HfTi₂N₃ in No. 139, (110) facet, 6.5 Å film | PBEsol | average distance from each atom to its closest neighbor: 2.063 Å | slab thickness d between the centres of the outermost atoms: 4.540 Å | shortest interatomic distance: 1.979 Å
Al3GaO6 in Cm, Ge substituting for Ga, 1 in 4 | PBE | lattice parameter along the a axis: 12.16 Å | lattice parameter b: 2.993 Å | c: 5.737 Å | average bond length at the dopant site (6 nearest neighbors): 2.098 Å | volume change per atom: 1.268 %